Calculated properties

[PET-MAD-S 1.6 (machine-learned potential)] CdF4Rb2 (I4/mmm): volume = 19.2 Å³/atom